PET-MAD-S 1.6 (machine-learned potential) gives CoNi3Si4 (R3, No. 146) (uniaxial [0001] strain of +1%) a ΔE vs. the undeformed cell of 0.403 meV atom⁻¹ and a uniaxial normal stress (compression negative) of 1.099 GPa. PBE0+D3(BJ) gives ordered Mg0.25Zn0.75O (P-4m2, No. 115) (uniaxial [110] strain of +3%) (remark: doubtful: it includes the strain energy of another functional's geometry) a ΔE vs. the undeformed cell of 3.069 meV atom⁻¹. MACE-MPA-0+D3(BJ) (machine-learned potential) gives chalcostibite CuSbS2 (Pnma) (+0.8% biaxial strain in the (001) plane) a ΔE vs. the undeformed cell of 0.634 meV atom⁻¹ and a direction-averaged in-plane stress σip (positive for tension) of 0.624 GPa. PBE gives Na2AuP (Cmcm) (+1% uniaxial strain along [001], other dimensions held) a ΔE vs. the undeformed cell of 0.165 meV atom⁻¹ and a uniaxial normal stress (compression negative) of 0.416 GPa. PET-MAD-S 1.6+D3(BJ) (machine-learned potential) predicts that iron trigallide (P42/mnm, No. 136) (+3% equibiaxial strain in (001)) has a ΔE vs. the undeformed cell of 14.58 meV atom⁻¹ and a direction-averaged in-plane stress σip (positive for tension) of 5.150 GPa. PET-OMAD-S (machine-learned potential) gives ordered In0.5Ga0.5N (P3m1, No. 156) (-1.5% equibiaxial strain in (0001)) a ΔE vs. the undeformed cell of 5.763 meV atom⁻¹ and a direction-averaged in-plane stress σip (positive for tension) of -4.623 GPa. optB88-vdW predicts that trigonal Se (P3221) (-1.6% biaxial strain in the (0001) plane) has a ΔE vs. the undeformed cell of 1.399 meV atom⁻¹ and a direction-averaged in-plane stress σip (positive for tension) of -0.489 GPa. PBEsol gives ordered Hf0.25Zr0.75O2 (P-4m2, No. 115) (+2.25% shear, axes [001] and [110]) a ΔE vs. the undeformed cell of 0.538 meV atom⁻¹ and a τ of 0.703 GPa.